First-principles data

| Compound | Space group | System | Theory | Remark | RPBE dissociative adsorption energy of CO₂ (adjacent fragments) [eV] |
|---|---|---|---|---|---|
| In₃GaBi₄ | P4̄3m | (100) facet | RPBE | on (100), C nearest to In, O to Bi and In | 1.89 |
| K2Zn5As4 | Cmcm | (100) surface | RPBE | on (100), C next to Zn, O to As and K | 1.85 |
| MnCo7 | Fm-3m | (111) surface | RPBE | on the MnCo3 side of (111), C next to Co, O to Co and Mn | -0.78 |
| AgIn3Sb2Te2 | P-4m2 | (001) surface | RPBE | on (001), C next to Ag, O to In and Te | 2.49 |
| NdCo₂Ge₂ | I4/mmm | (001) facet | RPBE | on the Nd side of (001), next to Ge and Nd | -0.97 |
| InSbSe | Pm | (010) surface | RPBE | on (010), C nearest to In, O to In and Sb | 1.60 |
| FeCo₆Al₃ | P2₁/m | (102̄) facet | RPBE | on (10−2), C next to Co, O to Al, Co and Fe | -1.31 |
| NdNi₂Ge₂ | I4/mmm | (103) facet | RPBE | on (103), C next to Ni, O to Ge and Nd | -1.33 |